First-principles data

[MACE-MPA-0 (machine-learned potential)] ramsdellite titanium dioxide (No. 62), Pt_Ti defect, on 1 of 8 sublattice sites: substitution energy E_sub = 7.94 eV
[HSE06] Zn3N2 (Ia-3), Al substituting for Zn, 1 in 24 (remark: doubtful: it includes the strain energy of another functional's geometry): substitution energy E_sub = -1.48 eV
[r²SCAN] PtRh₂Sc (No. 123), Zr_Sc defect, on 1 of 8 sublattice sites: substitution energy E_sub = -0.28 eV
[r²SCAN] RhGeTe (No. 61), P_Te defect, on 1 of 8 sublattice sites (remark: doubtful): substitution energy E_sub = 1.02 eV
[r²SCAN+SOC] Cd3ZnSe2Te2 (Pm), Cu substituting for Cd (site 2 of 3), 1 in 12 (remark: doubtful: it includes the strain energy of another functional's geometry): substitution energy E_sub = 1.68 eV
[PBEsol] GaLiSi₂O₆ clinopyroxene (No. 15), Bi_Si defect, on 1 of 8 sublattice sites: substitution energy E_sub = 7.55 eV
[PBEsol] pyrite-type ruthenium dioxide, As_Ru defect, on 1 of 8 sublattice sites: substitution energy E_sub = 1.03 eV
[HSE06] A15 V3Pd (Pm-3n), Nb substituting for Pd, 1 in 8: substitution energy E_sub = 0.32 eV
[r²SCAN+SOC] Ti₄Hf₄C₅ (No. 160), Cl_C defect (site 3 of 3), on 1 of 10 sublattice sites: substitution energy E_sub = 0.53 eV
[PET-OMAD-S (machine-learned potential)] GeSi12C3 (Cm), B substituting for C (site 1 of 3), 1 in 6: substitution energy E_sub = -0.66 eV
[r²SCAN] B2 MnNi, Ag_Mn defect, on 1 of 16 sublattice sites: substitution energy E_sub = 1.14 eV
[HSE06] ScCu4Ga3O8 (P2/m), Cd substituting for Ga (site 3 of 3), 1 in 6 (remark: doubtful: it includes the strain energy of another functional's geometry): substitution energy E_sub = 3.59 eV
[HSE06] BiScK₂Te₄ (No. 10), Pb_Bi defect, on 1 of 4 sublattice sites (remark: doubtful: it includes the strain energy of another functional's geometry): substitution energy E_sub = 0.56 eV
[r²SCAN] SnGe₃Te₄ (No. 160), Al_Ge defect, on 1 of 12 sublattice sites: substitution energy E_sub = -0.10 eV
[HSE06] Mg₈Ca (No. 139), Zn_Mg defect (next to 1 Ca and 11 Mg), on 1 of 24 sublattice sites: substitution energy E_sub = -0.02 eV
[HSE06] C11b PdTi₂, Ir_Ti defect, on 1 of 18 sublattice sites: substitution energy E_sub = -0.43 eV
[r²SCAN] Y₃MgO (No. 12), C_O defect, on 1 of 7 sublattice sites: substitution energy E_sub = 4.52 eV
[PET-OMat-S (machine-learned potential)] Sn₅In₇ (No. 25), Cd_Sn defect (next to 6 In and 6 Sn), on 1 of 15 sublattice sites: substitution energy E_sub = 0.01 eV
[PBEsol] Ni (Fm-3m), Sb substituting for Ni, 1 in 27 (remark: doubtful): substitution energy E_sub = -0.31 eV
[PET-OMat-S+D3(BJ) (machine-learned potential)] Hf2ZrSiC4 (P3m1), In substituting for Si, 1 in 4: substitution energy E_sub = 1.07 eV
[PBEsol] SnSi2 (P2/m), As substituting for Si (site 2 of 4), 1 in 16: substitution energy E_sub = 0.13 eV
[r²SCAN] Sn₆Ru₄Y (No. 121), Bi_Sn defect (site 1 of 2), on 1 of 18 sublattice sites: substitution energy E_sub = 0.32 eV
[BLYP] Ga₄Pd₃IrY₂ (No. 115), Zn_Ga defect (site 2 of 3), on 1 of 12 sublattice sites (remark: doubtful: it includes the strain energy of another functional's geometry): substitution energy E_sub = -0.12 eV
[r²SCAN+D3(BJ)] VWS₃Te (No. 156), P_S defect (site 5 of 6), on 1 of 18 sublattice sites: substitution energy E_sub = 1.30 eV